First-principles data

| crystal | system | functional | remark | nuclear quadrupole interaction constant C_Q(¹¹⁵In) [MHz] |
|---|---|---|---|---|
| amorphous InGaZnO4 quenched at 3 K/ps | In atom (bonded to 6 O at 2.12 to 2.49 Å), non-defective cell, melt-quench realization 4 | r²SCAN with semicore states | such values missed their lab check, which had only other elements; a learned potential made the glass; the sign means little, as η is near 1 | -156 |